- clean rutile GeO₂ (110) surface, ordered monolayer of the phosphonic acid C10H6F17O3P (R-PO(OH)2 → RPO3H* + H*, R = 1H,1H,2H,2H-perfluorodecyl, H* on a surface anion), 2.24 molecules per nm², 2 per cell: rev-vdW-DF2 (remark: this kind of calculation missed its lab check; sensitive to the slab's thickness; such tilts were far too large; protons moved, so the layer isn't quite the equation's product) mean tilt of the tails from the surface normal 53.5 degrees
- aqueous hydrolysis of the Si-O bond of the silicon cluster model SiH₂(SiH₃)-OH, 3 further explicit waters, in pure water, an alternative to the lowest path found, direct path with no adduct: DLPNO-CCSD(T)/CBS//B3LYP-D4 plus ωB97M-V/SMD solvation (remark: this method missed its lab check) Gibbs energy barrier at 25 °C (largest rise from the reactants or any minimum reached first) 108.9 kJ/mol